{"formula": "(0 1 0)-oriented AsK3S11Ta2 surface", "sg": "Cc", "case": "outermost layer S, subsurface 2 K, from the bulk band edges", "xc": "HSE06", "VBM depth below vacuum [eV]": 5.42}
{"formula": "Cu2FeSnSe4", "sg": "I-42m", "case": "(001) surface, ending in half a plane of Cu over 2 Se, from the bulk band edges", "xc": "r2SCAN", "VBM depth below vacuum [eV]": 4.91}
{"formula": "B4CaS7", "sg": "Pmn21", "case": "erbium replacing calcium, at the defect's most favorable μ limit", "xc": "r²SCAN with HSE06 band edges", "ΔHf (EF = E_VBM + Eg/2) [eV]": 1.33}
{"formula": "Na3As-type Rb3Sb", "case": "tin replacing antimony", "xc": "HSE06", "trap level Et − Ev (0/+1) [eV]": 0.23, "trap depth Ec − Et (0/+1) [eV]": 0.42}
{"formula": "GeSe2", "sg": "Fdd2", "case": "gallium replacing germanium, 8a site at (0, 0, 0)", "xc": "r²SCAN+rVV10 with HSE06 band edges", "remark": "further charges may be stable", "number of unpaired spins in charge state 0": 1, "number of unpaired spins in charge state -1": 0.00}
{"formula": "3C-SiC", "sg": "F-43m", "case": "Si vacancy", "xc": "HSE06", "ZPL energy for hole capture by the +1 charge state [eV]": 1.39, "structural relaxation energy after a defect of charge +1 captures a hole [eV]": 0.37, "peak photon energy emitted if hole capture by the +1 charge state is radiative [eV]": 1.02, "PL FWHM (300 K, hole capture, initial charge +1) [eV]": 0.43}
{"formula": "Fe9Co7", "sg": "Pm-3m", "case": "(111) surface, ending in FeCo3 over 4 Fe and, on the other side, ending in 4 Fe over 4 Co", "xc": "r2SCAN", "surface energy averaged over both terminations [J/m²]": 2.98, "mean direction-averaged surface stress (tensile positive) [N/m]": 2.2}
{"formula": "Ba2ZnN2", "sg": "I4/mmm", "case": "(001) surface, ending in Ba over N", "xc": "r2SCAN", "tensile surface stress τ averaged over in-plane directions [N/m]": 1.1}
{"formula": "O4Pd3Sr", "sg": "Pm-3n", "case": "neutral missing palladium atom, Pd-rich limit", "xc": "r2SCAN", "formation enthalpy [eV]": 1.58}
{"formula": "(10-10)-oriented Ba3Nb2O9Sr surface", "sg": "P63/m", "case": "outermost layer 2 Ba (out of Ba2Nb2), subsurface 2 O, O, O, 2 Nb (out of Ba2Nb2) and 2 O, from the bulk band edges", "xc": "r2SCAN", "electron affinity [eV]": -0.04}
{"formula": "(1 0 0)-oriented CrO6PdSb surface", "sg": "P42nm", "case": "outermost layer 3 O, subsurface PdCrSb, from the bulk band edges", "xc": "r²SCAN+U", "electron affinity [eV]": 6.42}
{"formula": "(10-11)-oriented MoN surface", "sg": "P63/mmc", "case": "outermost layer Mo, subsurface N, N, Mo and N", "xc": "r2SCAN", "work function [eV]": 4.73, "expt.": "MoN (phase not stated): work function = 5.33 eV (capacitor top electrode material)"}
{"formula": "(1 0 0)-oriented tetragonal CaO3Ti perovskite surface", "case": "outermost layer O, subsurface CaTiO, from the bulk band edges", "xc": "HSE06", "VBM depth below vacuum [eV]": 7.29}
{"formula": "PtSn4", "sg": "Ccce", "case": "(110) surface, ending in Sn over Sn and Pt", "xc": "r2SCAN", "surface energy per unit area [J/m²]": 0.64}
{"formula": "monoclinic HfO2", "sg": "P21/c", "case": "La on Hf's site next to Mg on Hf's site", "xc": "PBE0", "remark": "the host may rearrange around La_Hf–Mg_Hf(-1)", "E_bind (La_Hf[-1] + Mg_Hf[0] -> (La_Hf-Mg_Hf)[-1], energy cost of separating the pair) [eV]": 0.98}
{"formula": "CMgN2", "sg": "R-3m", "case": "native magnesium interstitial", "xc": "r²SCAN with HSE06 band edges", "ZPL position for electron capture by a center of charge +2 [eV]": 2.93, "Franck-Condon shift dFC for capture of an electron by a center of charge +2 [eV]": 2.12, "mean energy of the phonons coupled to electron capture by a center of charge +2 [meV]": 24, "HR factor S, lower limit (e⁻ capture, charge state +2)": 89.9, "classical activation energy for non-radiative electron capture by a centre of charge +2 [eV]": 0.08, "peak photon energy emitted if electron capture by the +2 charge state is radiative [eV]": 0.81}
{"formula": "Ca2O4Ti", "sg": "Pnma", "case": "interstitial hydrogen atom, at the defect's most favorable μ limit", "xc": "r²SCAN with HSE06 band edges", "defect formation energy ΔHD,q (q = +1, EF = EV) [eV]": -1.92, "defect formation energy ΔHD,q (q = 0, EF = EV) [eV]": 2.81, "defect formation energy ΔHD,q (q = -1, EF = EV) [eV]": 5.75}
{"formula": "MoTe1.5Se0.5", "sg": "P63/mmc", "case": "configurationally random alloy", "xc": "r²SCAN+rVV10", "atomic volume [Å3/atom]": 24.6}
{"formula": "(1 0 0)-oriented Co2N surface", "sg": "Pnnm", "case": "outermost layer a half-occupied layer of N, subsurface Co", "xc": "r2SCAN", "tensile surface stress τ averaged over in-plane directions [N/m]": 1.3}
{"formula": "Rb2TbScTe4", "sg": "P2/m", "case": "Ce on Tb's site", "xc": "r²SCAN+rVV10 with HSE06 band edges", "number of unpaired electrons outside 4f shells in charge state +1": 0.00, "number of unpaired electrons outside 4f shells in charge state 0": 1}
{"formula": "AgLaOTe", "sg": "P4/nmm", "case": "antisite lanthanum on the silver sublattice", "xc": "HSE06", "trap level Et − Ev (-2/-1) [eV]": 1.77, "trap depth Ec − Et (-2/-1) [eV]": 0.63, "trap level Et − Ev (-3/-2) [eV]": 2.15, "trap depth Ec − Et (-3/-2) [eV]": 0.25, "trap level Et − Ev (-4/-3) [eV]": 2.22, "trap depth Ec − Et (-4/-3) [eV]": 0.18}
{"formula": "kesterite-type Cu2S4SnZn", "case": "missing tin atom", "xc": "HSE06", "trap level Et − Ev (-2/-1) [eV]": 1.04, "trap depth Ec − Et (-2/-1) [eV]": 0.27}
{"formula": "(1 1 0)-oriented quadruple perovskite Cu3O12Sn4Sr surface", "case": "outermost layer 2 O, subsurface O, from the bulk band edges", "xc": "HSE06", "VBM depth below vacuum [eV]": 7.40}
{"formula": "LaP3Si", "sg": "P21/c", "case": "self-trapped electron polaron", "xc": "r2SCAN", "remark": "no self-trapped carrier was found", "polaron self-trapping energy [eV]": 0.00}